Simulation summary

## gas-phase reaction GaCl2(acac) → GaCl(acac) + Cl, acac: acetylacetonato
CCSD(T)//PBE0-D3(BJ) results
remark: not checked against measurements
bond dissociation enthalpy, ΔH_298: 440.2 kJ/mol

## gas-phase reaction NbCl → Nb + Cl
ωB97M(2)//PBE0-D3(BJ) results
remark: not checked against measurements; spin-orbit coupling is treated only roughly
bond dissociation enthalpy, ΔH_298: 439.0 kJ/mol

## the gas-phase reaction SiF3(NH2) → SiF2(NH2) + F
r²SCAN-D4//PBE0-D3(BJ) results
bond dissociation enthalpy, ΔH_298: 663.5 kJ/mol

## gas-phase reaction TaH4 → TaH3 + H
r²SCAN-D4//PBE0-D3(BJ) results
remark: not checked against measurements; spin-orbit coupling is treated only roughly
bond dissociation enthalpy, ΔH_298: 296.0 kJ/mol